DFT results

| formula | case | theory | remark | result |
|---|---|---|---|---|
| a C dangling bond (backed by three Si) near the interface of nitrided SiO2 on 4H-SiC(11-20) | 0.8 Å into the 4H-SiC from interface 2 | hybrid DFT (HSE06) | one site in one model | integrated spin density in charge state 0 1 μ_B; shortest bond length of the C atom, to Si, charge state 0 1.85 Å; IAO charge on the carbon atom (q = 0) -0.86 e; largest Hirshfeld atomic magnetic moment, on C, in charge state 0 0.62 μ_B |
| V_O with added S near the a-SiO2/a-InGaZnO4 interface (model 2) | depth in a-SiO2 = 5.7 Å, relative to interface 1 | hybrid DFT (HSE06) | one site in one model | integrated spin density in charge state 0 0.00 μ_B; shortest bond length of the S atom, to Si, charge state 0 2.086 Å; IAO charge on the sulfur atom (q = 0) -0.45 e |